PBEsol, for one domain at 0 K run on AsNaO₄Zn (space group I4̄) finished: size of the longitudinal piezoelectric coefficient d along c = 0.0 pC/N
an optimally tuned hybrid (PBE-based) run on CaNb₂O₆ (space group P3̄) finished: tuned share of exact exchange at short range = 23.2 %, spread of the Wannier function that it's tuned on = 1.13 Å²
r²SCAN run on PdPt (space group P63/mmc) finished: density = 16.53 g/cm³, energy above competing phases = 18 meV/atom, cohesive energy = 4.91 eV/atom, states at Fermi level = 1.51 per eV per atom
r²SCAN+rVV10 run on Be₂N₂Zr (space group P6₃/mmc) finished: volume = 9 Å³ per atom
a learned potential, which relaxed it where DFT didn't run on ZrC2N2S3 (space group P-1) finished: volume, as a learned potential alone relaxes it = 21.64 Å³ per atom, formation energy, as a learned potential alone relaxes it = -0.311 eV per atom, energy above rivals, as a learned potential alone relaxes it = 412 meV per atom
r²SCAN run on Tl2HgI4 (space group I-42m) finished: magnetic moment = 0.0 μB per atom
r²SCAN+rVV10, averaged at 300 K run on NaSe₃YZn (space group R3m) finished: mean hole mass = 0.83 mₑ
GGA-PBEsol run on HgKPd₃Se₂ (space group R3̄m) finished: phonon-limited resistivity at 300 K = 11 μΩ cm